Computed values

[r2SCAN+rVV10] La3SbO(111) surface (Pm-3m): work function = 3.2 eV
[r2SCAN+rVV10] Sc5GaTe4(110) surface (I4/m): work function = 3.4 eV
[r²SCAN] Y3Rh (Pnma), (011) surface: work function = 3.0 eV
[r²SCAN] CaCu5(11-20) surface (P6/mmm): work function = 3.9 eV
[r²SCAN] Mn3CrSe6(11-23) surface (R-3): work function = 5.4 eV
[r2SCAN+rVV10] Hg8Bi(11-2) surface (P-1): work function = 4.2 eV
[r²SCAN] Ta2Fe3Ge(02-21) surface (R-3m): work function = 4.4 eV
[r²SCAN] La2Rh2Sn (C2/c), (11-3) surface: work function = 3.2 eV
[r²SCAN] LaCoSi3 (I4mm), (110) surface, no spin: work function = 3.9 eV
[r2SCAN+rVV10] Hg2In2Te (R-3m), (01-18) surface: work function = 4.0 eV
[r2SCAN+rVV10] CsPdBi(001) surface (P2_1/m): work function = 1.6 eV
[r²SCAN] TiNb4In(151) surface (Cmmm): work function = 4.2 eV